Computed values

Calculations on ZrSnS3 (space group Pnma) with r2SCAN+D4 yield an energy of formation of -1.30 eV/atom.
As measured, BaBr2 (Pnma) has a formation enthalpy of -755 kJ/mol (298 K). With r2SCAN+rVV10, we obtain for PbCl2-type barium bromide an energy of formation of -2.56 eV/atom.
As measured, CrB (Cmcm) has a formation enthalpy of -75.3 kJ/mol (298.15 K). Calculations on orthorhombic chromium monoboride with DFT (LDA) yield an energy of formation of -0.58 eV/atom.
Calculations on orthorhombic Bi2Sr2O5 (space group Pnma, orthorhombic) with hybrid DFT (HSE06) yield an energy of formation of -1.96 eV/atom.
In the lab, Cu2Sb (P4/nmm) shows a formation enthalpy of -11.7 kJ/mol (298 K). With r2SCANh, we obtain for tetragonal dicopper antimonide (Cu2Sb) (space group P4/nmm, tetragonal) an energy of formation of 0.00 eV/atom.
As measured, CsIO3 (phase not stated) has a formation enthalpy of -526.3 kJ/mol (298 K). Calculations on rhombohedral cesium iodate (CsIO3) (space group R3m, rhombohedral) with DFT (r2SCAN) yield an energy of formation of -1.05 eV/atom.
Calculations on monoclinic Re4Si7 (space group Cm, monoclinic) with MS2 yield an energy of formation of -0.27 eV/atom.
In experiments on SrCl2 (Fm-3m), the formation enthalpy is -833.85 kJ/mol (298.15 K). Calculations on fluorite-type strontium chloride with DFT (r2SCAN) yield an energy of formation of -2.85 eV/atom.